Simulation summary

Within r²SCAN, a Ga atom (bonded to 4 O; 3.81 Å from the defect) at an O vacancy holding one H (charge -1; as H on metal; the missing O was bonded to 3 In and 1 Ga; nearest metals In at 1.6 Å, In at 1.8 Å, In at 2.2 Å, Zn at 3.5 Å and Ga at 3.6 Å) in amorphous InGaZnO4 (remark: not checked against measurements; a learned potential made the glass; metals trap two of the electrons, and in HSE06 such forms are almost never as stable as charge +1; without the cell's charged background, about 0.2 eV higher per unit of positive charge; with the core hole its sign may differ) is found to have a Ga 1s binding energy shift in the initial-state approximation, relative to the Ga mean in the pristine film of 0.01 eV and an initial-state ΔBE(Ga 1s) vs. the same atom without the defect of 0.02 eV. Within r²SCAN, a Ga atom (bonded to 5 O; to 4 O without the defect; 2.41 Å from the defect) at interstitial H (charge +1; as a hydroxyl; nearest metals Ga at 2.4 Å, Ga at 2.5 Å, Ga at 2.8 Å, Ga at 3.3 Å and Ga at 3.3 Å) in amorphous Ga2O3 (remark: not checked against measurements; a learned potential made the glass; includes a lasting rearrangement of the glass; without the cell's charged background, about 0.2 eV higher per unit of positive charge; with the core hole its sign may differ) is found to have a Ga 1s binding energy shift in the initial-state approximation, relative to the Ga mean in the pristine film of -0.18 eV and an initial-state ΔBE(Ga 1s) vs. the same atom without the defect of 0.18 eV.